First-principles data

Q: What does optB88-vdW//rev-vdW-DF2 give for the reaction CCHCHCHCHC* → CCHCHCHCC* + H* on Ir(111) precovered with 5.8 O per nm² (1.03 nm² cell) (remark: the same calculation in rev-vdW-DF2 missed its lab check on clean surfaces' barriers; the barrier may be too high, as the path starts above the reactants' lowest state)?
A: The intrinsic activation energy of the surface step, from the adsorbed reactant is 1.88 eV, the reverse reaction barrier with respect to separately adsorbed products is 1.41 eV and the difference in gas-referenced transition-state energy between the covered and clean surfaces (covered − clean) is 1.33 eV.

Task: estimate the optB88-vdW//rev-vdW-DF2 result for the loss of the acac ligand from Al(acac)I2* yielding AlI$_{2}$* + acac* on the Al/Ni termination of NiAl(110) (acac: acetylacetonate) (remark: the same calculation in rev-vdW-DF2 missed its lab check; the path may rise further; only an estimate, as no saddle converged; further bonds break past the saddle).
Answer: intrinsic activation energy of the surface step, from the adsorbed reactant 0.63 eV and apparent activation barrier, referenced to the gas-phase reactant -0.46 eV

Task: estimate the r2SCAN+rVV10//rev-vdW-DF2 result for MoBr$_{2}$(ads) → MoBr(ads) + Br(ads) on the Mo(321) surface (remark: the same calculation in rev-vdW-DF2 missed its lab check).
Answer: intrinsic activation energy of the surface step, from the adsorbed reactant 0.04 eV

Task: estimate the r2SCAN+rVV10//rev-vdW-DF2 result for the reaction dmap* → CH3N(CH3)CH2C(CH3)O* + H* on Ni(111) (dmap: 1-dimethylamino-2-propoxide) (remark: the same calculation in rev-vdW-DF2 missed its lab check).
Answer: intrinsic activation energy of the surface step, from the adsorbed reactant 1.00 eV

Task: estimate the optB88-vdW//rev-vdW-DF2 result for the reaction SiI* → I* + Si* on Si-terminated TiSi(210) (axes b < c < a) (remark: the same calculation in rev-vdW-DF2 missed its lab check).
Answer: intrinsic activation energy of the surface step, from the adsorbed reactant 0.13 eV

Q: What does optB88-vdW//rev-vdW-DF2 give for decomposition of surface-bound SiH to H* and Si* on Si-terminated Mo$_{5}$Si$_{3}$ (110) (remark: the same calculation in rev-vdW-DF2 missed its lab check)?
A: The intrinsic activation energy of the surface step, from the adsorbed reactant is 0.36 eV.

Task: estimate the optB88-vdW//rev-vdW-DF2 result for the reaction Ru(C2H5)Cp(CO)2* → Ru(C2H4)Cp(CO)2* + H* on Ru(0001) precovered with 3.8 NH per nm² (lateral cell area: 1.59 nm²) (remark: the same calculation in rev-vdW-DF2 missed its lab check on clean surfaces' barriers).
Answer: intrinsic activation energy of the surface step, from the adsorbed reactant 1.03 eV, apparent activation barrier, referenced to the gas-phase reactant -1.22 eV and difference in gas-referenced transition-state energy between the covered and clean surfaces (covered − clean) 0.66 eV

Task: estimate the r2SCAN+rVV10//rev-vdW-DF2 result for bond cleavage in SiClN(CH$_{3}$)$_{2}$* yielding N(CH$_{3}$)$_{2}$* and SiCl* on a hexagonal MoSi$_{2}$(10$\bar{1}$1) surface terminated by Si atoms (remark: the same calculation in rev-vdW-DF2 missed its lab check; the surface itself rearranges).
Answer: intrinsic activation energy of the surface step, from the adsorbed reactant 0.46 eV

Q: What does r2SCAN+rVV10//rev-vdW-DF2 give for Ta(CH$_{3}$)$_{2}$(ads) → Ta(CH$_{3}$)(ads) + CH$_{3}$(ads) on ε-TaN(10$\bar{1}$1) (N termination) (remark: the same calculation in rev-vdW-DF2 missed its lab check)?
A: The intrinsic activation energy of the surface step, from the adsorbed reactant is 0.71 eV.

Q: What does optB88-vdW//rev-vdW-DF2 give for the reaction SiOC(CH3)(CHC(CH3)(O))* → acac* + Si* on Ru/Si-terminated CsCl-type RuSi(110) (acac: acetylacetonate) (remark: the same calculation in rev-vdW-DF2 missed its lab check)?
A: The intrinsic activation energy of the surface step, from the adsorbed reactant is 0.76 eV.

Task: estimate the RPBE//rev-vdW-DF2 result for *SiClF$_{2}$ → *SiClF + *F on C54-TiSi$_{2}$(111) (Si-terminated).
Answer: intrinsic activation energy of the surface step, from the adsorbed reactant 0.39 eV

Q: What does optB88-vdW//rev-vdW-DF2 give for cleavage of fluorine from surface-bound SiFI3, with SiI3 and F both staying adsorbed, on Mo3Si(110) terminated by silicon (remark: the same calculation in rev-vdW-DF2 missed its lab check)?
A: The intrinsic activation energy of the surface step, from the adsorbed reactant is 1.54 eV and the apparent activation barrier, referenced to the gas-phase reactant is -0.82 eV.